## tetragonal Na₂TiFCl₄ (P4/mmm)
DFT-r2SCAN results
largest on-site spin moment: 0.871 Bohr magnetons

## L12-ordered CoPt₃, -0.75% uniaxial strain along [110]
DFT-PBEsol results
largest on-site spin moment: 1.897 Bohr magnetons
uniaxial stress σ (positive in tension): -2.487 GPa
measured: unstrained CoPt3 (L1_2 ordered, Pm-3m): ordered moment 1.64 μB (for Co, bulk, chemically ordered, polarized neutron scattering)

## monoclinic ZrTiMoO₆ (Cm), on the lattice of HfZrMoO6
DFT-PBEsol results
largest on-site spin moment: 1.474 Bohr magnetons

## monoclinic Sr₂RuFeO₆ (C2/m), +1% uniaxial strain along [100]
DFT-HSE06 results
largest on-site spin moment: 4.146 Bohr magnetons
strain energy per atom: 0.919 meV/atom
uniaxial stress σ (positive in tension): 2.448 GPa

## H4MnNBr3 (P63), on the lattice of H4FeNBr3
DFT-r2SCAN results
largest on-site spin moment: 4.487 Bohr magnetons

## monoclinic molybdenum tetrabromide (MoBr₄) (C2/m), +1.6% uniaxial strain along [001]
DFT (LDA) results
largest on-site spin moment: 0.162 Bohr magnetons

## rhombohedral Mn₂NiMoO₆ (R3)
DFT-HSE06 results
remark: doubtful
largest on-site spin moment: 4.422 Bohr magnetons

## cubic copper(II) hexafluorozirconate
HSE06+D3(BJ) results
remark: doubtful: the run may have ended in a false, metastable or unconverged electronic or spin state
largest on-site spin moment: 0.824 Bohr magnetons